First-principles data

At the r2SCAN meta-GGA level, the Ni-Al compound Ni3Al [#221] (L12 structure, in shear on (111) along [-1-12], other stresses relaxed) (remark: the same calculation in PBEsol missed its lab check; in PBEsol an instability sets in before the peak) shows an ideal shear strength (ISS) taken as the first peak in true stress of 19.2 GPa.
According to r2SCAN meta-GGA, KTaO3 (potassium tantalum oxide) [#221] (cubic perovskite structure, in shear on (001) along [110], other stresses relaxed) (remark: this method missed its lab check; in r2SCAN an instability sets in before the peak) has an ideal shear strength (ISS) taken as the first peak in true stress of 39.7 GPa and a normalized ideal shear strength τ_max/G of 0.370.
At the DFT (PBEsol) level, AlAs [F-43m] (in shear on (110) along [1-10], other stresses relaxed) (remark: the same calculation in r2SCAN missed its lab check; another distortion may set in much earlier) shows an ideal shear strength (ISS) taken as the first peak in true stress of 5.50 GPa.
According to HSE06 on r²SCAN geometries, BAs [#216] (in shear on (110) along [001], other stresses relaxed) (remark: the same calculation in r2SCAN missed its lab check) has a theoretical shear strength estimated at the r2SCAN peak-stress strain of 32.6 GPa.
According to DFT (PBEsol), the Co-Fe compound CoFe [#221] (in shear on (110) along [001], other stresses relaxed) (remark: this method missed its lab check; in PBEsol an instability sets in before the peak) has an ideal shear strength (ISS) taken as the first peak in true stress of 20.7 GPa and a normalized ideal shear strength τ_max/G of 0.142.
According to r2SCAN meta-GGA, Pt2Si (platinum silicide) [#139] (in shear on (010) along [100], other stresses relaxed) (remark: this method missed its lab check; the crystal gives way abruptly) has an ideal shear strength (ISS) taken as the first peak in true stress of 6.64 GPa.
According to r2SCAN meta-GGA, TiAl [P4/mmm] (L10 structure, in shear on (001) along [110], other stresses relaxed) (remark: this method missed its lab check; run without spin, though a magnetic state lies lower at the highest stress; in r2SCAN an instability sets in before the peak) has an ideal shear strength (ISS) taken as the first peak in true stress of 17.9 GPa and a normalized ideal shear strength τ_max/G of 0.144.
At the RPBE level, NbSi2 (niobium silicide) [#180] (C40 structure, in shear on (0001) along [01-10], other stresses relaxed) (remark: the same calculation in r2SCAN missed its lab check) shows an ideal shear strength (ISS) taken as the first peak in true stress of 20.3 GPa.